First-principles data

Q: What does DD-PBE0 on HSE06 geometries give for interstitial Mo in diamond cubic Si (Fd-3m) (charge +1, spin 1/2, about C3v symmetry, nucleus: Si with 4 Si at 2.34 to 2.39 Å and 1 Mo at 2.49 Å, 2.49 Å from the atom with the most spin) (remark: sensitive to the k-mesh)?
A: The atomic spin population (Voronoi partitioning) is 0.014 electrons.